Simulation summary

GaN:Nd (25 cat%), layered hexagonal structure with the layers fixed flat, zero stress, one Ga₃₆Nd₁₂N₄₈ special quasirandom structure (SQS) by r²SCAN+rVV10 → unit-cell volume per cation site 26.55 Å³, unit-cell c/a ratio 1.436
Ba/Nb-codoped HfO₂ in the antipolar Pbca phase, 3.12 cation% Ba and 6.25 cation% Nb, zero stress, one Hf₂₉Nb₂BaO₆₄ special quasirandom structure (SQS) by r²SCAN+rVV10 → unit-cell volume per cation site 33.22 Å³
centrosymmetric orthorhombic (Pbcn) HfO₂ with Ba dopants on 6.25% and Ta dopants on 12.5% of the metal sites, zero stress, one Hf₂₆Ta₄Ba₂O₆₄ special quasirandom structure (SQS) by r²SCAN+rVV10 → unit-cell volume per cation site 36.56 Å³
HfO₂, tetragonal, S.G. P42/nmc, 12.5% of cation sites occupied by Ce, epitaxially strained to the (001) plane of the polar phase at -2% biaxial strain, in its own lowest-energy orientation, single Hf₂₈Ce₄O₆₄ SQS by r²SCAN+rVV10 (remark: the tetragonal cell is distorted, and is tetragonal only on average) → unit-cell volume per cation site 33.80 Å³, σ_∥ (mean in-plane stress, tensile positive) -5.3 GPa
polar orthorhombic (Pca21) Hf0.5Zr0.5O2 with Mg on 6.25% of the cation sites and compensating vacancies on 3.12% of the O sites, (111) film at +2% biaxial strain, one quasi-random Hf15Zr15Mg2O62 cell, uniform polarization reversal with oxygen crossing the cation planes, through Pbcm by r²SCAN+rVV10 → volume per cation at the transition state 33.78 Å³, calculated band gap E_g (at the transition state) 3.6 eV
rock salt-type AlN:In,Lu (8.33% In, 8.33% Lu, relative to all cations), zero stress, one Al₄₀In₄Lu₄N₄₈ special quasirandom structure (SQS) by r²SCAN+rVV10 → unit-cell volume per cation site 18.19 Å³
wurtzite BeO with Mg on 4.17% of the cation sites, stress-free, one quasi-random Be46Mg2O48 cell, lowest unconstrained path found for polarization reversal in 48 formula units by r²SCAN+rVV10 → volume per cation at the transition state 14.31 Å³, c/a ratio at the transition state 1.655, calculated band gap E_g (at the transition state) 7.7 eV
polar orthorhombic (Pca21) ZrO2 with Ce on 6.25% of the cation sites, clamped to the polar phase's (001) plane at +3% biaxial strain, in its own lowest orientation, one quasi-random Zr30Ce2O64 cell by r²SCAN+rVV10 → unit-cell volume per cation site 35.65 Å³, σ_∥ (mean in-plane stress, tensile positive) 8.5 GPa